Task: estimate the B2GP-PLYP-D3(BJ)//ωB97X-D3(BJ) result for gaseous CoCp(CO) (name: carbonyl(cyclopentadienyl)cobalt) (remark: this method's mean absolute error is over its lab check's limit; a ground state's spin is unsure).
Answer: adiabatic ionization potential 7.75 eV

Q: What does r²SCAN-D4//ωB97X-D3(BJ) give for gaseous AlH2Me (name: dihydrido(methyl)aluminium)?
A: The adiabatic ionization potential is 9.37 eV.